DFT results

PET-MAD-S 1.6 (machine-learned potential) gives a (110)-oriented delta-titanium dihydride surface (4.7 Å thin film) a surface energy γ of 1.7 J/m2.
LDA (VWN) predicts that a slab model of the (001) surface of aluminum nitride (ca. 10 Å thick) has a calculated electronic band gap of 3.4 eV.
PBEsol gives In4Ga2P3Sb3 [Cm] a heat of formation of -0.1 eV/atom.
LDA gives a (111)-oriented cubic argentous oxide surface [Pn-3m, no. 224] (11.1 Å thin film) an IP of 5.5 eV.